Simulation summary

Q: What does r2SCAN+rVV10 give for a threefold-coordinated Si atom with one dangling bond and three C neighbours, near the interface between Al2O3 and 4H-SiC(0001) (0.9 Å into the 4H-SiC from interface 1, the Si face, (0001), of 4H-SiC against Al2O3, total charge 0, reaction: Si• + H2 → Si-H + H) (remark: one path at one site in one model; a doubtful saddle; no saddle lies above both ends; the H2 is bound to the site; the same calculation in HSE06 missed its lab check)?
A: The apparent activation energy relative to the separated neutral dangling bond and gas-phase H2 is 0.98 eV.

Task: estimate the rev-vdW-DF2 result for I in place of one N atom in the top plane of the N-terminated ε-TaN(10-11) surface (I relaxes off the site) (remark: this method missed its lab check on pure metals; metastable, as the impurity lies lower away from the site).
Answer: substitution energy (I taken from gaseous HI minus ½ H2, N returned to gaseous NH3 minus 3/2 H2) -0.37 eV and E_seg (vs. equivalent site 4.8 Å deep, negative when this site is preferred) -10.91 eV

Task: estimate the r2SCAN+rVV10 result for one Sn atom on a perfect, vacancy-free 1H-MoSe2 ML sheet (freestanding) (where it lands).
Answer: net Bader charge of Sn 0.25 e, Hirshfeld magnetic moment of Sn 1.36 μ_B, total magnetic moment 2 μ_B and r_min(Sn–Se) 2.65 Å

Q: What does r2SCAN+rVV10 give for scandium-doped Hf0.5Zr0.5O2 in the polar Pca2_1 phase, Sc on 6.25% of cation sites with compensating V_O on 1.56% of O sites (clamped to the polar phase's (001) plane at +1% biaxial strain, in its own lowest orientation, one quasi-random Hf15Zr15Sc2O63 cell)?
A: The cell volume normalized per cation site is 33.78 Å³ and the σin-plane, mean (+ tensile, − compressive) is 2.5 GPa.

Q: What does LAK on r2SCAN geometries give for an In atom (neighbours O at 2.10, 2.16, 2.17, 2.20, 2.25 and 2.39 Å; nearest metal In at 3.01 Å; 2.65 Å from the defect) at interstitial H (charge 0; as H on metal; nearest metals Zn at 1.7 Å, In at 2.2 Å, Zn at 2.3 Å, In at 2.6 Å and Zn at 2.9 Å) in non-crystalline In-Zn oxide of metal composition In:Zn = 1:1 (remark: a learned potential made the glass; the structure isn't a minimum in HSE06; the isotropic part lacks core polarization; this form is never the stable one in HSE06)?
A: The isotropic hyperfine interaction with the indium-115 nucleus is -80.9 MHz, the ¹¹⁵In hyperfine coupling tensor principal component (smallest in magnitude) is -78.7 MHz, the intermediate-magnitude principal value of the ¹¹⁵In hyperfine tensor is -80.6 MHz and the principal value of A(¹¹⁵In) with the largest magnitude is -83.4 MHz.

Q: What does ωB97M-V//r2SCAN+rVV10 give for the reaction [C6H6N]* + AlMe2(OiPr) → Me* + [C6H6N]AlMe(OiPr) (AlMe2(OiPr) = isopropoxodimethylaluminium) at a full inhibitor layer of aniline (bound by aniline + OH* → C6H6N* + H2O; 4.5 per nm²) on a-Al2O3 with a surface OH coverage of 7.2 per nm² (1.11 nm² cell) (remark: not checked against measurements; a higher saddle may lie on the way; an unconfirmed saddle; one patch of a glass that a learned potential made; the slab has a lower form)?
A: The energy of the transition state with respect to the separated reactants is 2.00 eV and the activation energy from the adsorbed state is 2.61 eV.

Task: estimate the r2SCAN result for an O atom (bonded to 1 Ga and 2 Zn; 3.01 Å from the defect) at interstitial H (charge -1; as a hydroxyl; nearest metals Ga at 2.3 Å, Zn at 2.5 Å, Zn at 2.8 Å, Zn at 2.9 Å and Zn at 3.0 Å) in non-crystalline Ga-Zn oxide of metal composition Ga:Zn = 1:1 (remark: such values missed their lab check; a learned potential made the glass; metals trap two of the electrons, and in HSE06 such forms are almost never as stable as charge +1; includes a lasting rearrangement of the glass).
Answer: NQCC C_Q for ¹⁷O 5.01 MHz and EFG asymmetry parameter η 0.61

Q: What does HSE06+rVV10 on r2SCAN+rVV10 geometries give for one Pd atom on free-standing pristine monolayer 1H-MoS2, at 2% biaxial tension (remark: not checked against measurements)?
A: The activation energy for penetration of the sheet from the site where it lands is 3.82 eV.

Q: What does r2SCAN+rVV10 give for the band of the skeletal bend at C bonded to C and three F (mixed with the skeletal bend at C bonded to C and two O; the highest in wavenumber of 4 such; one mode per cell) at the reacting site after the step OH* + CF3COOH → O2CCF3* + H2O on hydroxylated m-HfO2(-111) with 2.3 terminal and 2.3 bridging OH groups per nm² (1.3 nm² cell) (remark: the product may have lower forms)?
A: The weight of the assigned motion in the band is 47 %.

Q: What does DD-PBE0 + transition-state theory with r2SCAN prefactors give for H_i in a-In-Ga-Zn-O (In:Ga:Zn = 1:2:1) (171-atom sample no. 1) (remark: a learned potential made the glass; the activation energy is too high, to judge by measurements)?
A: The diffusion activation energy of the defect (charge state +1, 100–400 °C) is 1.33 eV and the Arrhenius pre-exponential of the diffusivity as log10(D0 in cm²/s), q = +1, T = 100–400 °C is -1.2.

Task: estimate the ωB97M-V//ωB97X-D3(BJ) result for gaseous Rh(hfac)⁺ (cation of: (hexafluoroacetylacetonato)rhodium).
Answer: spin multiplicity of the ground state 2

Task: estimate the PBEsol result for the {100}-microfaceted close-packed step (A step) on the (111) surface of CoSi2 (fluorite structure, unreconstructed, terrace ending in a whole Si-Co-Si layer, one layer high, from the vicinal (335) surface with terraces 11.9 Å wide, third lowest-energy edge termination in PBEsol at midway chemical potentials, whose least coordinated atom is Co with 4 neighbours, with 1 fewer Si atom per period than the crystal and its terraces would have).
Answer: reduction in step energy per period due to relaxation 142 meV, excess broken bonds over the flat terrace per repeat unit of the step edge (bond length ≤ 2.76 Å) 2.67, step-edge repeat length 3.76 Å and ledge height 3.07 Å

Q: What does r2SCAN on r2SCAN+rVV10 geometries give for a C atom (in C4H12N2Si; bonded to 3 H and N; one of 4 alike) of reacted SiH2(NMe2)2 (split into C4H12N2Si (on Al and Ru) and 2 × H (on Ru)) on clean (110) surface of RuAl (coverage 1.00 per nm²) (remark: other products may be lower; the hole is probably overscreened in this small cell; a charge-transfer final state, so the main line may lie higher)?
A: The Bader charge of C with the core hole (hole charge included) is -0.77 e and the ΔN_Bader of the adsorbate (core-hole state minus ground state, overestimates charge transfer) is 0.57.

Task: estimate the r2SCAN result for P substituting for Rh at the Σ3 (112)[1-10] symmetric tilt grain boundary in CsCl-type RhAl (most stable site, one solute atom per 0.87 nm²).
Answer: shortest P–Rh interatomic distance involving the solute 2.31 Å, shortest P–Al interatomic distance involving the solute 2.57 Å, net Bader charge of the P solute -1.33 e and P solute Voronoi volume 14.1 Å³

Q: What does PBEsol give for calcium-doped ZrO2 in the polar Pca2_1 phase, Ca on 3.12% of cation sites with compensating V_O on 1.56% of O sites ((111) film at -1% biaxial strain, one quasi-random Zr31CaO63 cell, lowest unconstrained path found for polarization reversal in 32 formula units) (remark: not checked against measurements)?
A: The polarization switching barrier is 26.5 meV per formula unit.

Task: estimate the HSE06 on r2SCAN+rVV10 geometries result for h-BN-like layered hexagonal AlN (layers held flat) (clamped to the wurtzite phase's (0001) plane at +1% biaxial strain) (remark: not checked against measurements).
Answer: top of the valence band relative to that in the wurtzite film after aligning at the anion sites 1.37 eV and energy of the lowest unoccupied state measured from the wurtzite film's, with the anions as the common reference 0.93 eV

Q: What does rev-vdW-DF2//r2SCAN+rVV10 give for the reaction H(g) + Cl* → HCl(g) (abstraction by a radical) at a surface Si atom on otherwise hydrogen-covered 4H-SiC(11-20) (a neighbouring C bears H, 1.07 nm² cell) (remark: r2SCAN+rVV10 missed its lab check on barriers)?
A: The activation barrier relative to the adsorbed state is 0.31 eV, the ETS − E(separated reactants) is 0.23 eV, the reverse activation energy from the adsorbed products is 0.31 eV and the overall reaction barrier, maximum energy rise from any state to a subsequent state, including product desorption is 0.31 eV.

Task: estimate the rev-vdW-DF2 result for the reaction CH3CH2C(O)CCHCHCH* → CH3CH2C(O)CCHCHC* + H* on Co(0001) (remark: not checked against measurements).
Answer: reaction energy relative to isolated adsorbed species, without coadsorbate interactions -0.10 eV

Task: estimate the harmonic transition-state theory on optB88-vdW//rev-vdW-DF2 result for the reaction Rh(acac)2* + O* → Rh(CH3C(O)CHC(CH2)O)(acac)* + OH* on Rh(111) (acac: acetylacetonate) (remark: the same calculation in rev-vdW-DF2 missed its lab check on barriers).
Answer: log10 of the forward reaction rate per site in s⁻¹ at unit coverages and 200 °C 3.8, log10 of the forward reaction rate per site in s⁻¹ at unit coverages and 300 °C 5.4, log10 of the forward reaction rate per site in s⁻¹ at unit coverages and 400 °C 6.6 and log10 of the backward rate constant in site⁻¹ s⁻¹ at 300 °C and unit coverages 4.1

Q: What does DD-r2SCAN give for phosphorus replacing nitrogen (PN) in beta-N4Si3 (on the N site with 3 Si neighbours at a mean 1.74 Å, net spin 1 μB at charge -1 and 0 μB at charge -2, in a metastable form at charge -1) (remark: one charge is never the lowest (negative U))?
A: The ε(-1/-2) − Ev is 4.40 eV and the Ec − ε(-1/-2) is 2.55 eV.

Task: estimate the HSE06 at r2SCAN's lattice result for an oxygen–oxygen defect pair (O_i–O_i) in Si (charge 0, Cs symmetry, local vibrational mode: the highest of 4, an asymmetric Si-O-Si stretch).
Answer: harmonic frequency calculated in the 64-atom host supercell with one k-point 1063 cm-1

Task: estimate the scalar-relativistic LDA result for the isolated neutral Xe–Ba diatomic system (lowest electronic state found, head-on collision, by centre-of-mass energy) (remark: not checked against measurements).
Answer: minimum interatomic separation R_min in a collision at 1000 eV 0.752 Å and minimum interatomic separation R_min in a collision at 3000 eV 0.538 Å

Task: estimate the HSE06 on r2SCAN geometries result for an H atom (neighbours Zn at 1.68 Å (which has 3 O), Ga at 1.95 Å (4 O); nearest O at 2.62 and 2.69 Å) at interstitial H (charge 0; as H on metal; nearest metals Zn at 1.7 Å, Ga at 2.0 Å, Zn at 3.3 Å, Zn at 3.7 Å and In at 3.7 Å) in a-InGaZnO4 at a low density of 4.75 g/cm³ (remark: a learned potential made the glass; the structure isn't a minimum in HSE06; this form is never the stable one in HSE06).
Answer: Ns↑ − Ns↓ in the atom's PAW sphere 0.160 electrons

Task: estimate the HSE06 ΔSCF on r2SCAN geometries result for zirconium replacing silicon (ZrSi) in low quartz (O2Si) (charge 0, atom: O with 2 Si at 1.62 to 1.63 Å, 3.4 Å from the defect) (remark: such values missed their lab check).
Answer: O 1s core-level binding energy shift from the defect-free crystal 0.11 eV

Task: estimate the LDA result for a 4-layer stack of InSe in AbbA BccB AbbA BccB stacking (sites lettered from the bottom, anions in capitals, doped by two symmetric gates, carriers at 300 K, atoms held fixed) (remark: not checked against measurements; rough if the carriers fill a light pocket).
Answer: μ − E_VBM at an areal hole density of 3×10¹³ cm⁻² 9 meV, μ − E_VBM at an areal hole density of 1×10¹³ cm⁻² 45 meV, μ − E_VBM at an areal hole density of 0.3×10¹³ cm⁻² 79 meV, height of the Fermi level above the bottom of the conduction band at 0.3×10¹³ electrons per square centimeter 78 meV, height of the Fermi level above the bottom of the conduction band at 1×10¹³ electrons per square centimeter 163 meV and height of the Fermi level above the bottom of the conduction band at 3×10¹³ electrons per square centimeter 430 meV

Task: estimate the PBE0-D3(BJ) on r2SCAN+rVV10 geometries result for one N2 molecule in fluorosilicate glass (SiOF) with 7% F (modelled as Si36F8O68) (at one cell's bottleneck, in a ring of 9 Si and 9 O atoms, centred 1.68 Å from the nearest atom of the undisturbed glass, closest contact N to F 2.48 Å) (remark: not checked against measurements; the glass is a bond-switching model).
Answer: activation energy of permeability (peak of the lowest-barrier path across the glass, gas-phase reference) 1.00 eV and activation energy for diffusion, from the most stable site to the top of the easiest path through the glass 1.27 eV

Task: estimate the r2SCAN result for wurtzite AlN with substitutional Hf (2.08% of cations) and substitutional C (2.08% of anions) (stress-free, one quasi-random Al47HfCN47 cell) (remark: the same calculation in r2SCAN+rVV10 missed its lab check).
Answer: ε∞ perpendicular to c 4.29 and ε∞ parallel to c 4.52

Q: What does scalar-relativistic ωB97M-V give for the isolated neutral Si–Ni diatomic system (lowest electronic state found, spin-unrestricted) (remark: unlike r2SCAN's)?
A: The number of unpaired electrons (nα − nβ) at r = 0.6 Å is 0.00 and the number of unpaired electrons (nα − nβ) at r = 1.3 Å is 0.00.

Q: What does optB88-vdW//rev-vdW-DF2 give for the splitting of an adsorbed H2O2 molecule into 2 OH adspecies on Cu(111) (remark: not checked against measurements)?
A: The reaction energy relative to isolated adsorbed species, without coadsorbate interactions is -3.26 eV.

Task: estimate the r2SCAN+rVV10 on rev-vdW-DF2 geometries result for an ordered monolayer of the carboxylic acid C11H5F17O2 (R-COOH → RCOO* + H*, R = 1H,1H,2H,2H-perfluorodecyl, H* on a surface anion) on bare anatase TiO2(101) (3.45 molecules per nm², 2 per cell) (remark: not checked against measurements).
Answer: energy of reaction per attached molecule starting from the unfunctionalised substrate and the gas (negative if downhill) -2.22 eV

Q: What does r2SCAN give for the coherent twin boundary on (111) in TiAl (P4/mmm) (under 2% compressive biaxial strain in the plane) (remark: not checked against measurements; a lower, probably false magnetic state was set aside)?
A: The fault energy per unit area is 98.4 mJ/m².

Q: What does ωB97M-V//PBE0-D3(BJ) give for the gas-phase reaction Pd(tfac)2 → Pd(tfac) + tfac (tfac: trifluoroacetylacetonato) (remark: not checked against measurements; unsure, as CCSD(T) disagrees)?
A: The BDE at 298 K is 322.4 kJ mol⁻¹, the ΔG (298 K, 1 bar) is 252 kJ mol⁻¹, the ΔG (500 K, 1 bar) is 202 kJ mol⁻¹ and the ΔG (700 K, 1 bar) is 152 kJ mol⁻¹.